DFT results

According to r2SCAN, Zn$_{2}$SnO$_{4}$ (P$_{4122}$) doped to 1.5×10²¹ cm⁻³ with Ce on the Zn sublattice (6.25% of sites) (r2SCAN cell dimensions of the dopant-free crystal, periodic neutral dopants on 4-coordinate sites with O ligands, local point group 2, spin-orbit effects excluded) (remark: not checked against measurements; one dopant per cell can't show mixed charge states) has a number of delocalised electrons contributed per dopant of 1. According to r2SCAN, InGaZnO$_{4}$ (space group R3m) with 6.25% La substitution on the Zn sublattice (7.7×10²⁰ cm⁻³) (ordered uncharged dopants in a crystal with separate gallium and zinc layers, r2SCAN-optimized lattice of the undoped material, spin-orbit effects ignored) (remark: not checked against measurements) has a number of delocalised electrons contributed per dopant of 1. At the r2SCAN on r2SCAN+rVV10 geometries level, hexagonal 2H-MoTe$_{2}$ (P63/mmc) with Te sites 1% occupied by I (2.6×10²⁰ dopants/cm³) (layered bulk, periodic dopants (q = 0), undoped r2SCAN+rVV10 cell, w/o SOC) (remark: not checked against measurements) shows a number of delocalised electrons contributed per dopant of 1. According to r2SCAN on r2SCAN+rVV10 geometries, HfS$_{2}$ (P-3m1) with Cl replacing 1.04% of the S atoms, i.e. 3.1×10²⁰ Cl atoms per cm³ (layered bulk, periodic dopants (q = 0), undoped r2SCAN+rVV10 cell, w/o SOC) (remark: not checked against measurements) has a number of delocalised electrons contributed per dopant of 1. At the r2SCAN level, InGaZnO$_{4}$ (space group R3m) with 4% Zr substitution on the In sublattice (4.9×10²⁰ cm⁻³) (ordered uncharged dopants in a crystal with separate gallium and zinc layers, r2SCAN-optimized lattice of the undoped material, spin-orbit effects ignored) (remark: not checked against measurements) shows a number of delocalised electrons contributed per dopant of 1. According to r2SCAN, cubic In$_{2}$O$_{3}$ (space group Ia-3) in which Mo replaces 1.56% of the In atoms (4.8×10²⁰ cm⁻³) (r2SCAN cell dimensions of the dopant-free crystal, periodic neutral dopants on 6-coordinate sites with O ligands, local point group -3, spin-orbit effects excluded) (remark: not checked against measurements; another form is close in energy, and other methods may prefer it; one dopant per cell can't show mixed charge states; dopant states pin the Fermi level, so the carrier count is an estimate) has a number of delocalised electrons contributed per dopant of 0.36. At the LAK on r2SCAN geometries level, Zn$_{2}$SnO$_{4}$ (P$_{4122}$) containing 7.7×10²⁰ cm⁻³ substitutional Zr on Zn sites (3.12% site fraction) (r2SCAN cell dimensions of the dopant-free crystal, periodic neutral dopants on 6-coordinate sites with O ligands, local point group 2, spin-orbit effects excluded) (remark: not checked against measurements; another form is close in energy, and other methods may prefer it) shows a number of delocalised electrons contributed per dopant of 2. At the LAK on r2SCAN geometries level, S_N-doped cubic BN (F-43m) at 6.25% N-site occupancy (5.3×10^21 cm^-3) (neutral dopants on a regular lattice, r2SCAN cell of the dopant-free crystal, SOC off) (remark: not checked against measurements) shows a number of delocalised electrons contributed per dopant of 1. According to LAK on r2SCAN geometries, Ge-substituted BP (F-43m, B-site dopant fraction 3.12%, dopant concentration 1.3×10²¹ cm⁻³) (neutral dopants on a regular lattice, r2SCAN cell of the dopant-free crystal, SOC off) (remark: not checked against measurements) has a number of delocalised electrons contributed per dopant of 1. At the TASK on r2SCAN geometries level, InGaZnO$_{4}$ (space group R3m) with 1.56% I substitution on the O sublattice (7.7×10²⁰ cm⁻³) (Ga and Zn separated into different layers, periodic neutral dopants, 1Ga+3Zn neighbor site, undoped r2SCAN lattice parameters, w/o SOC) (remark: not checked against measurements) shows a number of delocalised electrons contributed per dopant of 1. At the HSE06 on r2SCAN geometries level, Se_N-doped cubic BN (F-43m) at 6.25% N-site occupancy (5.3×10^21 cm^-3) (neutral dopants on a regular lattice, r2SCAN cell of the dopant-free crystal, SOC off) (remark: not checked against measurements) shows a number of delocalised electrons contributed per dopant of 1 and a calculated band gap E$_{g}$ of the undoped host of 5.787 eV. According to LAK on r2SCAN geometries, InSb (F-43m) with Si on 6.25% of the In sites (9.0×10²⁰ cm⁻³) (periodic array of neutral dopants, at the undoped r2SCAN+rVV10 lattice, no spin-orbit coupling) (remark: not checked against measurements) has a number of delocalised electrons contributed per dopant of 1. At the TASK on r2SCAN geometries level, MgZnO2 (Pmc21) with Si on 12.5% of the Mg sites (2.6×10²¹ cm⁻³) (ordered alloy, periodic array of neutral dopants, at the undoped r2SCAN lattice, no spin-orbit coupling) (remark: not checked against measurements) shows a number of delocalised electrons contributed per dopant of 2. According to TASK on r2SCAN geometries, wurtzite-phase CdSe (P6_3mc) with an In concentration of 2.4×10²⁰ cm⁻³ (1.39% of the Cd sites) (periodic dopant array, charge state q = 0, cell fixed to the undoped r2SCAN+rVV10 lattice, no SOC) (remark: not checked against measurements) has a number of delocalised electrons contributed per dopant of 1. At the LAK on r2SCAN geometries level, MgZnO$_{2}$ in space group Pmc2₁ doped to 2.6×10²¹ cm⁻³ with In on the Mg sublattice (12.5% of sites) (ordered alloy, neutral dopants in a periodic supercell, undoped r2SCAN lattice parameters, without SOC) (remark: not checked against measurements) shows a number of delocalised electrons contributed per dopant of 1. At the TASK on r2SCAN geometries level, Sb_Ti-doped cubic SrTiO$_{3}$ (Pm-3m) at 6.25% Ti-site occupancy (1.0×10^21 cm^-3) (neutral dopants on a regular lattice, r2SCAN cell of the dopant-free crystal, SOC off) (remark: not checked against measurements; forms that distort the whole host were lower) shows a number of delocalised electrons contributed per dopant of 1.